formula, system, method, remark, result
NO adsorbed on bare GaN(10-10), "coverage 1.01 per nm², intact", r2SCAN+rVV10, -, Bader net charge on the adsorbed molecule or its fragments -0.67 e; adsorption-induced vacuum level shift 0.73 eV; absolute Hirshfeld spin moment of the adsorbate 0.84 Bohr magnetons
SiH₃SiH₂ adsorbed on Si-terminated NiSi₂(111) precovered with 15.6 Ni per nm², 1.15 nm² of surface per periodic cell, rev-vdW-DF2, this method missed its lab check on clean surfaces, formation energy relative to SiH₄(g) and H₂(g) -2.39 eV; change in adsorption energy relative to the clean surface (positive = weaker binding) -1.67 eV